{"compound": "one Ar atom on free-standing graphene with a divacancy whose 4 rim atoms each carry one H", "method": "r2SCAN+rVV10", "remark": "r2SCAN+rVV10 missed its lab check on the few such cases measured", "ΔE (free gas → permeation TS) [eV]": 6.30, "E_ad at the equilibrium physisorption distance (negative means bound) [eV]": -0.126, "penetration barrier relative to the physisorption minimum [eV]": 6.43}
{"compound": "one N2 molecule on free-standing graphene with a divacancy", "method": "rev-vdW-DF2 on r2SCAN+rVV10 geometries", "remark": "r2SCAN+rVV10 missed its lab check on the few such cases measured; bonds of the sheet break open; one such state, which may not be the lowest", "ΔE_chem vs free gas [eV]": -4.75}
{"compound": "isolated N2 molecule on a perfect, unsupported InSe monolayer", "method": "r2SCAN+rVV10", "remark": "r2SCAN+rVV10 missed its lab check on the few such cases measured; bonds of the sheet break open", "ΔE (free gas → permeation TS) [eV]": 3.47, "penetration barrier relative to the physisorption minimum [eV]": 3.55, "barrier height from the potential well within the aperture to the top of the permeation energy profile [eV]": 1.11}
{"compound": "one Ne atom on free-standing graphene with a trivacancy", "method": "HSE06-D3(BJ) on r2SCAN+rVV10 geometries", "remark": "r2SCAN+rVV10 missed its lab check on the few such cases measured; partly strain, at r2SCAN+rVV10's lattice constant", "ΔE (free gas → permeation TS) [eV]": 2.85}